Benchmark for Cr3Si-type Nb3Os

### Lattice constant a
| source | value | notes |
|---|---|---|
| DFT-PBE | 5.157 Å | calculated |
| DFT-PBEsol | 5.111 Å | calculated |
| measured | 5.121 Å | A15 |

### Superconducting temperature
| source | value | notes |
|---|---|---|
| isotropic Eliashberg theory in r²SCAN | 1.7 K | calculated |
| anisotropic Eliashberg theory in r²SCAN | 1.8 K | calculated |
| measured | 1.05 K | A15 |
| measured | 1 K | A15 |
| measured | 1.1 K | A15 |